formula; case; theory; remark; C_Q(¹⁷O) [MHz]; quadrupole asymmetry parameter η
a-InGaZnO₄ at a low density of 5.24 g/cm³; O atom (bonded to 1 In, 1 Ga and 1 Zn at 1.82 to 2.05 Å) (the higher in coupling of 2 such), quenched structure 5, no defects; r2SCAN; "such values missed their lab check; a learned potential made the glass"; 5.49; 0.56